We ran LDA on ZrPtSi₂ [#51] and found that its average volume per atom is 15.9 Å^3/atom.